Ba4Zn4Sn18Ge (I-43m); r2SCAN; mass per unit volume 6.09 g/cc; formation energy with respect to competing phases 1 meV atom⁻¹; atomization energy per atom 3.13 eV per atom
TiSeI (P2$_1$/c); r2SCAN+rVV10; atomic volume 27 Å3/atom